Compound, Symmetry, Case, measured, Method, Remark, Surface energy [J/m²]
Ga2S2Se, Imm2, "(100) surface, 5.6 Å film", -, PBEsol+D3(BJ), doubtful: it includes the strain energy of another functional's geometry, 0.7
(110)-oriented Na3Cl2Br surface, "I4/mmm, tetragonal", film thickness 8.6 Å, -, r2SCAN+D3(BJ), doubtful: it includes the strain energy of another functional's geometry, 0.3
(11-20)-oriented Si2CGe surface, "R3m, rhombohedral", film thickness 3.5 Å, -, DFT (PBE), -, 0.4
CaBe2As2, P-3m1, "(11-20) surface, 5.8 Å film", -, DFT (r2SCAN), -, 0.8
(110)-oriented ordered PbS0.2Se0.8 surface, "I4/mmm, tetragonal", film thickness 9.1 Å, -, PW91, doubtful: it includes the strain energy of another functional's geometry, 0.2
Sc2InN3, P-3m1, "(10-10) surface, 14.0 Å film", -, DFT (PBEsol), -, 2.9
ilmenite-type LiNbO3, R-3, "(0001) surface, 9.4 Å film", -, DFT (PBEsol), -, 0.3
(001)-oriented rock-salt calcium selenide surface, -, film thickness 14.9 Å, -, BLYP, doubtful: it includes the strain energy of another functional's geometry, 0.3
Zr2CN, R-3m, "(11-20) surface, 8.2 Å film", -, DFT (PBE), -, 2.9
(001)-oriented cobalt diphosphide surface, "P21/c, monoclinic", film thickness 10.2 Å, -, PET-OMat-S (machine-learned potential), -, 1.0
(11-20)-oriented ordered In0.5Al0.5P surface, "P3m1, trigonal", film thickness 14.0 Å, -, DFT (PBEsol), -, 0.7
(111)-oriented body-centered cubic molybdenum surface, -, film thickness 6.4 Å, "Mo (bcc, Im-3m): mean surface energy = 2.2 J/m²", DFT (PBE), -, 3.1
(11-20)-oriented AgAuSSe surface, "R3m, rhombohedral", film thickness 4.0 Å, -, DFT-LDA, -, 0.3
(010)-oriented CoPtSi2 surface, "Pmc21, orthorhombic", film thickness 11.8 Å, -, DFT (PBEsol), -, 2.4
(010)-oriented WIrO4 surface, "Cmmm, orthorhombic", film thickness 10.1 Å, -, MACE-MPA-0 (machine-learned potential), -, 0.8
BaNi2P2, I4/mmm, "(101) surface, 11.3 Å film", -, DFT (PBE), -, 0.7
(001)-oriented cobalt monoboride surface, "Pnma, orthorhombic", film thickness 3.9 Å, -, DFT-LDA, -, 3.7
MnPtSb, F-43m, "(110) surface, 4.4 Å film", -, BLYP, doubtful: it includes the strain energy of another functional's geometry, 0.7
(001)-oriented tin disulfide surface, "Fd-3m, cubic", film thickness 7.9 Å, -, DFT (PBE), -, 0.3
(100)-oriented WReCo2P2 surface, "Pmn21, orthorhombic", film thickness 7.6 Å, -, DFT (PBEsol), doubtful: it includes the strain energy of another functional's geometry, 2.8
(110)-oriented B1 zinc oxide surface, -, film thickness 6.0 Å, -, PBEsol+D3(BJ), -, 2.4
PtGa4, Ccce, "(110) surface, 5.0 Å film", -, DFT (PBEsol), -, 0.7
(11-20)-oriented calcium hydride chloride surface, "P63/mmc, hexagonal", film thickness 3.8 Å, -, PW91, doubtful: it includes the strain energy of another functional's geometry, 0.4
(001)-oriented titanium aluminide surface, "C2/m, monoclinic", film thickness 17.3 Å, -, DFT (PBEsol), -, 2.5